First-principles data

The removal of one surface atom as SiBr2(g) on initially clean Si(100)-p(2×2) with buckled dimers after adsorption of 6.8 Br atoms per nm² (surface unit cell of 1.18 nm²) was studied in r²SCAN+rVV10 (remark: not checked against measurements; an upper bound), where its energy cost of removal at the easiest site found, with any ligands abstracted from the surface equals 5.60 eV.
Within r²SCAN+rVV10, the removal of one surface atom as HfCl4(g) on hydroxylated m-HfO2(001) [7.6 bridging OH nm⁻², 5.7 OH nm⁻² → Cl] (surface unit cell of 1.05 nm²) (remark: not checked against measurements; an upper bound) is found to have an energy cost of removal at the easiest site found, with any ligands abstracted from the surface of 4.17 eV.
Within RPBE//r²SCAN+rVV10, the removal of one surface atom as AlH(g) on H adsorbed on clean Al(110), coverage 2.2 nm⁻² (surface unit cell of 0.90 nm²) (remark: not checked against measurements; an upper bound) is found to have an energy cost of removal at the easiest site found, with any ligands abstracted from the surface of 2.36 eV.
Within rev-vdW-DF2//r²SCAN+rVV10, the removal of one surface atom as InF3(g) on rearranged form of amorphous InGaZnO4 with OH, after adsorbing 5.2 HF per nm² (1.16 nm² cell) (remark: not checked against measurements; a rebuilt layer, which a real surface needn't reach; an upper bound; one patch of a glass that a learned potential made) is found to have an energy cost of removal at the easiest site found, with any ligands abstracted from the surface of 3.82 eV.
The removal of one surface atom as CuO(g) on initially bare Cu(110), after adsorbing 22.3 O per nm² (0.72 nm² cell) was studied in rev-vdW-DF2//r²SCAN+rVV10 (remark: not checked against measurements; a rebuilt layer, which a real surface needn't reach; an upper bound; r2SCAN+rVV10's magnetism here may be an artefact), where its energy cost of removal at the easiest site found, with any ligands abstracted from the surface equals 5.13 eV.
Within rev-vdW-DF2//r²SCAN+rVV10, the removal of one surface atom as CH2(g) on H-adsorbed diamond(100) (θ = 23.7 H/nm², clean starting surface: 2×1, symmetric dimers) (surface unit cell of 1.01 nm²) (remark: not checked against measurements; a rebuilt layer, which a real surface needn't reach; an upper bound; r2SCAN+rVV10's magnetism here may be an artefact) is found to have an energy cost of removal at the easiest site found, with any ligands abstracted from the surface of 4.50 eV.
Within RPBE//r²SCAN+rVV10, the removal of one surface atom as Ru(g) on O adsorbed on clean Ru(10-10), coverage 26.2 nm⁻² (surface unit cell of 0.92 nm²) (remark: not checked against measurements; a rebuilt layer, which a real surface needn't reach; an upper bound; its electronic state is in doubt; r2SCAN+rVV10's magnetism here may be an artefact) is found to have an energy cost of removal at the easiest site found, with any ligands abstracted from the surface of 5.94 eV.
The removal of one surface atom as Pt(g) on O adsorbed on clean Pt(111), coverage 30.0 nm⁻² (surface unit cell of 0.80 nm²) was studied in r²SCAN+rVV10 (remark: not checked against measurements; a rebuilt layer, which a real surface needn't reach; an upper bound; its electronic state is in doubt; r2SCAN+rVV10's magnetism here may be an artefact), where its energy cost of removal at the easiest site found, with any ligands abstracted from the surface equals 8.99 eV.
Within RPBE//r²SCAN+rVV10, the removal of one surface atom as TiCl4(g) on TiN(111), with a full layer of O in the places of the next N, after adsorbing 19.4 Cl per nm² (surface unit cell of 0.93 nm²) (remark: not checked against measurements; a rebuilt layer, which a real surface needn't reach; an upper bound) is found to have an energy cost of removal at the easiest site found, with any ligands abstracted from the surface of -0.06 eV.
The removal of one surface atom as ZnCl2(g) on 7.4 HCl per nm² adsorbed on hydroxylated wurtzite ZnO(0001) with 5.6 bridging OH per nm² (surface unit cell of 1.08 nm²) was studied in r²SCAN+rVV10 (remark: not checked against measurements; a rebuilt layer, which a real surface needn't reach; an upper bound; the polar slab has an unscreened field), where its energy cost of removal at the easiest site found, with any ligands abstracted from the surface equals 2.61 eV.
Within r²SCAN+rVV10, the removal of one surface atom as H2O(g) on α-quartz SiO2(0001) with an initial geminal silanol density of 9.7 OH nm⁻², following HCl adsorption at 4.2 nm⁻² (surface unit cell of 1.44 nm²) (remark: not checked against measurements; an upper bound) is found to have an energy cost of removal at the easiest site found, with any ligands abstracted from the surface of 0.97 eV.
The removal of one surface atom as InH3(g) on initially bare InP(110), after adsorbing 10.9 H per nm² (1.47 nm² cell) was studied in r²SCAN+rVV10 (remark: not checked against measurements; a rebuilt layer, which a real surface needn't reach; an upper bound), where its energy cost of removal at the easiest site found, with any ligands abstracted from the surface equals 3.27 eV.